ζ-Nb2O5, Er on the Nb site (Er_Nb); r²SCAN; distance from the Er atom to its nearest neighbour, O (charge 0): 2.12 Å; displacement of the Er atom from the lattice site (charge 0): 0.06 Å; distance from the Er atom to its nearest neighbour, O (charge -2): 2.09 Å; displacement of the Er atom from the lattice site (charge -2): 0.07 Å